Calculated properties

crystal, space group, functional, remark, result, experiment
film of FePt(101) on MgB2(0001), -, r2SCAN+rVV10, -, interfacial work of separation 4.60 J/m2; shortest nearest-neighbor distance across the interface 2.13 angstrom; Φ(FePt) − Φ(MgB2) -1.18 eV, -
"F-43m CdSe(100) on Pm-3m BaSnO3(100), fit 3", -, r2SCAN+rVV10 with HSE06 band edges, -, VBO (CdSe relative to BaSnO3) 1.72 eV; CBO (CdSe relative to BaSnO3) 0.526 eV, -
tetragonal Rh2CdSi, P4/mmm, r2SCAN+rVV10, -, work of adhesion to Cu(111) (r2SCAN+rVV10) 3.88 J/m2, -
film of HfH2(101) on Al(111), -, r2SCAN+rVV10, -, interfacial work of separation 1.96 J/m2; shortest nearest-neighbor distance across the interface 2.01 angstrom; Φ(HfH2) − Φ(Al) -0.291 eV, -
Pnnm OsAs2(010) on P2/c YTaO4(001), -, r2SCAN+rVV10, -, interfacial work of separation 0.656 J/m2; shortest nearest-neighbor distance across the interface 2.16 angstrom; dipole potential step across the interface 0.486 eV, -
double-layer RhTe2, -, r2SCAN+rVV10, this method failed a lab check: work of separation, work of adhesion 0.820 J/m2, -
bilayer with HfSe2 on top of PdSe2, -, r2SCAN+rVV10, -, Eb 14.1 meV/Å^2; interlayer distance d 3.30 angstrom; interlayer dipole step 0.0334 eV, -
film of TiN(100) on KZnF3(100), -, r2SCAN+rVV10, this method failed a lab check: work of separation, interfacial work of separation 1.75 J/m2, -
film of LaRh(010) on BaO2(001), -, r2SCAN+rVV10, this method failed a lab check: work of separation, interfacial work of separation 2.67 J/m2, -
film of MgO(100) on 4H SiC(10-10), -, r2SCAN+rVV10, -, interfacial work of separation 1.04 J/m2; shortest nearest-neighbor distance across the interface 1.71 angstrom; dipole potential step across the interface -1.90 eV, -
NiAl on In2AsP(110), -, r²SCAN, -, interfacial energy σ 1.30 J/m2, -
double-layer Nb2AgSe4, -, r2SCAN+rVV10, this method failed a lab check: work of separation, work of adhesion 0.409 J/m2, -
orthorhombic TlPbBi, Imm2, r²SCAN, -, magnetic moment per atom 0.0 μB per atom, -
"film of VB2(10-11) on GeSe(100), fit 2", -, r2SCAN+rVV10, this method failed a lab check: work of separation, interfacial work of separation 0.822 J/m2, -
Fm-3m LaTe(100) on P41212 SiO2(001), -, r2SCAN+rVV10, -, shortest nearest-neighbor distance across the interface 2.20 angstrom, -
P63/mmc MoS2(0001) on 4H SiC(0001)A, -, r2SCAN+rVV10, -, shortest nearest-neighbor distance across the interface 2.35 angstrom, -
Ag(111)/SiO2(110) (rutile type), -, r2SCAN+rVV10 with HSE06 band edges, -, n-type Schottky barrier height 2.65 eV, Ag on SiO2 (amorphous): Schottky barrier for electrons = 4.2 eV (typical value)
"film of TiAl(001) on Ba3P4(100), fit 3", -, r2SCAN+rVV10, -, shortest nearest-neighbor distance across the interface 2.38 angstrom, -
film of BaZrO3(110) on Rb2PtCl6(110), -, r2SCAN+rVV10, -, interfacial work of separation 0.283 J/m2; shortest nearest-neighbor distance across the interface 2.91 angstrom; dipole potential step across the interface 0.158 eV, -
"R-3m SmSI(0001) on P-4m2 InGaAs2(100) [zincblende (110)], fit 2", -, r2SCAN+rVV10 with HSE06 band edges, 4f levels left out, VBO (SmSI relative to InGaAs2) -2.00 eV; CBO (SmSI relative to InGaAs2) 0.616 eV, -
Fm-3m K2PtCl6(111) on Fd-3m Si(111), -, r2SCAN+rVV10 with HSE06 band edges, -, VBO (K2PtCl6 relative to Si) -1.46 eV; CBO (K2PtCl6 relative to Si) 0.345 eV, -
LiI(110) on trigonal GeO2(10-11), -, r2SCAN+rVV10 with HSE06 band edges, -, VBO (LiI relative to GeO2) 3.38 eV; CBO (LiI relative to GeO2) 2.91 eV, -
Be on InAs(001), -, r2SCAN with HSE06 band edges, this method failed a lab check: a barrier's change between two contacts on one III–V crystal; this method failed a lab check: a barrier's change between two nitrides or other such compounds on Si or Ge, n-type Schottky barrier height -0.594 eV; p-type Schottky barrier height 0.843 eV, -
Re(0001) on Ca-ended CaZrO3(010) (orthorhombic perovskite structure), -, r2SCAN+rVV10, -, equilibrium interfacial distance d0 2.31 angstrom, -
ThSe(100)/MgTe2O5(010) interface, -, r2SCAN+rVV10 with HSE06 band edges, this method failed a lab check: a barrier's change between two metals on one substrate, n-type Schottky barrier height 1.09 eV; p-type Schottky barrier height 2.18 eV, -
PtSb(10-11)/K2PtS2(011) interface, -, r2SCAN+rVV10 with HSE06 band edges, this method failed a lab check: a barrier's change between two metals on one substrate, n-type Schottky barrier height 1.35 eV; p-type Schottky barrier height 1.05 eV, -
BaSe(100) on Cu2ZnSnS4(100), -, r2SCAN+rVV10 with HSE06 band edges, -, VBO (BaSe relative to Cu2ZnSnS4) -1.02 eV; CBO (BaSe relative to Cu2ZnSnS4) 0.319 eV, -
"amorphous SiO2/HfO2 with a mixed-oxide dipole layer (75% Yb, 25% Ca)", -, r²SCAN, a learned potential made the glass, ΔVth -0.315 V; thickness increment Δt 2.36 angstrom; ΔE per cation vs. crystalline oxide -0.108 eV, -
film of Ta5B6(010) on CaMoO4(001), -, r2SCAN+rVV10, -, shortest nearest-neighbor distance across the interface 1.46 angstrom, -
Pt2Si(112)/Cu2SiSe3(010) interface, -, r2SCAN+rVV10 with HSE06 band edges, this method failed a lab check: a barrier's change between two metals on one substrate, n-type Schottky barrier height 0.645 eV; p-type Schottky barrier height 0.769 eV, -
Ge/In0.3125Al0.25Ga0.4375As interface on a (110) Ge substrate, -, HSE06 with spin–orbit coupling, this method failed a lab check: barrier for electrons, CBO (In0.3125Al0.25Ga0.4375As relative to Ge) 0.0200 eV, -
SiO2(100) [P41212] on RbLuS2(10-14), -, r2SCAN+rVV10 with HSE06 band edges, -, VBO (SiO2 relative to RbLuS2) -3.45 eV; CBO (SiO2 relative to RbLuS2) 0.874 eV, -